DFT results

ordered Sn₀.₂₅Ge₀.₇₅Se₀.₇₅Te₀.₂₅ [Pm, monoclinic] by DFT-LDA => calculated VBM–CBM gap 0.35 eV